Within PBEsol, rhombohedral RbCsS (space group R-3m) is found to have an incompressibility of 16 GPa.

Within LDA, ScSeF (space group P63/mmc) is found to have an incompressibility of 119 GPa.

Within HSE12, tetragonal RhTa5 (space group P4/mmm) is found to have an incompressibility of 228 GPa.

Within PET-OMat-S (machine-learned potential), tetragonal Ru7PdSi4 (space group I-42m) is found to have an incompressibility of 210 GPa.

trigonal ordered HgSe0.125Te0.875 (space group P3m1) was studied in PET-OMat-S (machine-learned potential), where its incompressibility equals 32 GPa.

monoclinic AgCu3Ni (space group Cm) was studied in PET-OMat-S (machine-learned potential), where its incompressibility equals 141 GPa.

trigonal NbTa2V3C6 (space group P-3m1) was studied in PET-OMAD-S (machine-learned potential), where its incompressibility equals 293 GPa.

FeRuCuAl3 (space group I4/mmm) was studied in PET-OMat-S (machine-learned potential), where its incompressibility equals 157 GPa.

tetragonal Pt2Ta (space group I4/mmm) was studied in PET-OMAD-S (machine-learned potential), where its incompressibility equals 255 GPa.

Within MACE-MPA-0 (machine-learned potential), rhombohedral NbTi7C4 (space group R3m) is found to have an incompressibility of 146 GPa.

Within PET-OMat-S (machine-learned potential), In2Al5As4Bi3 (space group R3m) is found to have an incompressibility of 46 GPa.

triclinic ordered TcAs1.5P2.5 (space group P1) was studied in PET-OMat-S (machine-learned potential), where its incompressibility equals 122 GPa.

monoclinic PtNiNb (space group C2/c) was studied in PET-OMat-S (machine-learned potential), where its incompressibility equals 211 GPa.

Within SevenNet-0 (machine-learned potential), CeAg2Ga (space group Fm-3m) is found to have an incompressibility of 77 GPa.

Within PBEsol, cubic GaPtFeMn (space group F-43m) is found to have an incompressibility of 214 GPa.

Within PET-OMAD-S (machine-learned potential), LiAgS (space group F-43m) is found to have an incompressibility of 55 GPa.

tetragonal Ca2K2PAs (space group P4mm) was studied in PET-OMat-S (machine-learned potential), where its incompressibility equals 23 GPa.

monoclinic Ga2InPAs2 (space group Cm) was studied in PBEsol, where its incompressibility equals 68 GPa.

Within PBEsol, monoclinic TiW2Ta2 (space group C2/m) is found to have an incompressibility of 226 GPa.

Rb2AuBr (space group R-3m) was studied in PBEsol, where its incompressibility equals 12 GPa.

tetragonal NiNbGe (space group I4/mmm) was studied in PBEsol, where its incompressibility equals 204 GPa.

orthorhombic Ba2P (space group Pnnm) was studied in HSE06, where its incompressibility equals 24 GPa.

Within PBEsol, hexagonal Hf4N2AsSb (space group P-6m2) is found to have an incompressibility of 180 GPa.

Within PBEsol, Ca2AgMg (space group Amm2) is found to have an incompressibility of 30 GPa.